| compound | space group | system | theory | volume [Å³ per atom] |
|---|---|---|---|---|
| tungsten trisulfide | #191 | - | GFN1-xTB (tight binding) | 27.6 |
| NbW3S8 | Pmm2 | +0.5% biaxial strain in the (010) plane | PBE+D3(BJ) | 17.8 |
| LuIn2Ga | P4/mmm | -0.8% uniaxial strain along [100] | RPBE | 23.6 |
| ordered GaAs0.8Sb0.2 | #160 | +2.4% strain applied along the [0001] axis | PBEsol | 24.2 |